* Ba2IrO4 [I4/mmm], (100) surface, 10.0 Å film: LDA (remark: doubtful: it includes the strain energy of another functional's geometry) surface energy per unit area 1.40 J m-2
* intermetallic PdZn$_{8}$ [I4/mmm], Mg on the Zn site (next to 2 Pd and 10 Zn), substitution level 1/24: HSE06 (remark: doubtful: it includes the strain energy of another functional's geometry) substitution energy E$_{sub}$ -0.14 eV
* TeSe2 [R-3m], sheet, 5 layers: r2SCAN+D3(BJ) calculated minimum direct band gap 0.466 eV
* NbMnCdZnO$_{6}$ [P1]: PBEsol mean atomic volume 11.2 Å³/atom
* W2Ru3Ir3 [P-6m2], Mo substituting for W (site 1 of 2), 1 in 6: rMS-RPBEl electronic density of states near the Fermi level (within about 0.4 eV) 0.547 states/eV per atom
* intermetallic Hf$_{2}$V$_{3}$Fe [R$\bar{3}$m], neutral Hf-on-Fe antisite defect, 24-atom simulation cell: LDA electronic density of states near the Fermi level (within about 0.4 eV) 1.128 states/eV per atom
* intermetallic Hf$_{3}$TiIr$_{2}$Al$_{16}$ [I4mm]: PET-OMat-S (machine-learned potential) Voigt–Reuss–Hill shear modulus 63.80 GPa, Hill-averaged Young's modulus 161.4 GPa, highest Γ-point phonon frequency of the simulation cell 430.7 1/cm, mixing enthalpy with respect to P4/mmm Hf$_{2}$IrAl$_{8}$ and P4/mmm Ti$_{2}$IrAl$_{8}$ 0.534 meV per atom, Hill-averaged Poisson ratio 0.265, speed of sound (longitudinal, polycrystalline) 5.657 km/s
* Nb3Au2 [I4/mmm], Mo substituting for Nb (next to 2 Au and 12 Nb), 1 in 15: r2SCAN electronic density of states near the Fermi level (within about 0.4 eV) 0.597 states/eV per atom
* niobium molybdenum selenide (NbMoSe$_{4}$) [Pmma]: r2SCAN+D3(BJ) bulk modulus 48 GPa
* lanthanum zirconium oxide (La$_{2}$Zr$_{2}$O$_{7}$) [Fd$\bar{3}$m], H on the O site (next to 4 La), substitution level 1/28: HSE06 calculated largest gap near E$_{F}$ 3.504 eV, calculated gap between the highest occupied and lowest unoccupied levels 1.454 eV, total magnetic moment per cell 1 μB, largest local magnetic moment (spin contribution) 0.063 μB
* ZrMgLi$_{2}$Se$_{3}$S [Pm]: PET-MAD-S 1.6 (machine-learned potential) mean atomic volume 19.9 Å³/atom
* SrY2Ni4Ga2 [C2/m], (010) surface, 4.1 Å film: PBEsol E$_{vac}$ − E$_{F}$ 2.65 eV